First-principles data

r2SCAN with a full core hole gives an O atom (neighbours Ga at 1.87 Å (which has 4 O), Zn at 1.95 Å (4 O), In at 2.07 Å (4 O); 3.2 Å from the defect) at an O vacancy (charge +2; the missing O was bonded to 1 In and 2 Ga; nearest metals In at 1.9 Å, Ga at 2.2 Å, Ga at 2.7 Å, Ga at 3.4 Å and Ga at 3.5 Å) in amorphous phase of In-Ga-Zn-O with 3:2:1 cation stoichiometry (broadening width 1 eV, energies corrected to reproduce the experimental peak in ZnO) (remark: not checked against measurements; a learned potential made the glass; includes a lasting rearrangement of the glass) a peak cross-section of the O K-edge absorption (1st of 2 peaks) of 1.40 Mb and a peak cross-section of the O K-edge absorption (2nd of 2 peaks) of 0.45 Mb. DFT-HSE06 predicts that an N atom (bonded to 4 Ga at 1.91 to 1.97 Å; 2.4 Å from the defect's centre; 0.9 Å into the Al0.25Ga0.75N from the interface at the Ga face (0001) of GaN) at interstitial H (charge -1; 2.3 Å into the Al0.25Ga0.75N from the interface at the Ga face (0001) of GaN) in a stack of Al₀.₂₅Ga₀.₇₅N coherently grown on (0001)-oriented GaN (remark: one small model of the interface; the alloy is an ordered stand-in) has an intrinsic-atomic-orbital (IAO) charge of N (ground state) of -0.87 e. DFT-HSE06 predicts that the complex formed by vanadium at the silicon position and hydrogen in an interstitial position in 4H-CSi (quasi-cubic Si site, spin moment 0 μB in charge state +2 and 1 μB in charge state +1) (remark: such barriers missed their lab check, and real ones can be far lower) has a Marcus capture barrier (electron capture at charge +2) of 2.03 eV, a classical capture barrier from the configuration-coordinate curves (hole capture at charge +1) of 0.01 eV and a Marcus capture barrier (hole capture at charge +1) of 0.01 eV. DFT-r2SCAN predicts that Mg on Al's site next to Zr on Al's site in alpha-Al2O3 (space group R-3c) (charge 0, atom: Zr with 6 O at 1.95 to 2.18 Å, part of the defect) has a Bader charge of Zr (ground state) of 2.62 e. BEEF-vdW on rev-vdW-DF2 geometries predicts that an ordered monolayer of the sulfonic acid C18H38O3S (R-SO3H → RSO3* + H*, R = octadecyl, H* on a surface anion) on bare AlN(10-10) (3.24 molecules per nm², 1 per cell) (remark: this kind of calculation missed its lab check; such changes were mostly too negative) has a change in work function on coating (the step in the vacuum level, with no band bending) of -0.65 eV. LAK with a full core hole on r2SCAN geometries predicts that an O atom (neighbours Ga at 1.89 Å (which has 4 O), Zn at 1.95 Å (4 O), Zn at 2.12 Å (5 O), Zn at 2.17 Å (4 O)) in amorphous phase of In-Ga-Zn-O with 1:1:4 cation stoichiometry (quenched structure 5, no defects, broadening of 1 eV, energy axis shifted so the ZnO peak matches experiment) (remark: not checked against measurements; a learned potential made the glass) has a peak cross-section of the O K-edge absorption (1st of 2 peaks) of 1.16 Mb and a peak cross-section of the O K-edge absorption (2nd of 2 peaks) of 1.12 Mb. TASK gives C on Si's site near the interface of nitrided SiO2 on the polar faces of 4H-SiC (1.1 Å into the 4H-SiC from interface 2, the C face, (000-1), of 4H-SiC against nitrided SiO2, at a site bonded to 2 C + 2 N) (remark: one site in one model; includes a wider rearrangement of the stack; the same calculation in HSE06 missed its lab check) an effective correlation energy U (charge -1) of 0.80 eV. DD-r2SCAN gives a substitutional platinum impurity (Pt_C) in diamond (C) (net magnetization 1 μB (q = +1), 0 μB (q = 0)) (remark: the spin is unsure; a lower electronic state was found; such values missed their lab check) a relaxation energy (charge +1, from the geometry of charge 0) of 0.35 eV, a Huang Rhys factor (charge +1, from the geometry of charge 0) of 16, an effective phonon energy (charge +1, along the +1/0 configuration coordinate) of 22 meV, a relaxation energy (charge 0, from the geometry of charge +1) of 0.34 eV, a Huang Rhys factor (charge 0, from the geometry of charge +1) of 11 and an effective phonon energy (charge 0, along the +1/0 configuration coordinate) of 30 meV. harmonic transition-state theory on rev-vdW-DF2 predicts that aluminum-assisted abstraction MoOCl₃* + Al* → MoOCl₂* + AlCl* on Mo(110) precovered with 14.3 Al per nm² (simulation cell of 1.12 nm² in the surface plane) (remark: this method missed its lab check on clean surfaces' barriers; it may split as it lands; may be too fast, as any rise to the separated fragments isn't counted) has a log10 of the forward rate constant in s⁻¹ (200 °C, per site at unit coverages) of 5.8, a log10 of the forward rate constant in s⁻¹ (300 °C, per site at unit coverages) of 7.1 and a log10 of the forward rate constant in s⁻¹ (400 °C, per site at unit coverages) of 8.1. rev-vdW-DF2//r2SCAN+rVV10 predicts that ClF3 adsorbed on fluorinated bixbyite Y2O3(111), with 3.1 bridging F per nm² (coverage 0.52 per nm², intact) (remark: not checked against measurements; at best metastable, as a reacted form is lower in r2SCAN+rVV10) has an adsorption energy (negative if bound) of -2.06 eV. r2SCAN-D4//ωB97X-D3(BJ) predicts that the vapor-phase ligand metathesis of Sn(CH₃)₄ with GeH₄ giving SnH(CH₃)₃ and GeH₃CH₃ (remark: not checked against measurements) has an activation enthalpy at 298 K (from separated reactants, singlet path) of 266.3 kJ/mol. HISS gives hydrogen interstitial near the interface between orthorhombic Hf₀.₅Zr₀.₅O₂(100) and amorphous Al₂O₃ (5.4 Å into the amorphous Al2O3 from interface 2, bonded to 1 O at charge +1, bonded to 2 Al at charge -1, Fermi level at the VBM of orthorhombic Hf0.5Zr0.5O2, against H2 molecules) (remark: one site in one model; its depth differs with its charge; not checked against measurements) a formation energy (charge -1) of 5.52 eV.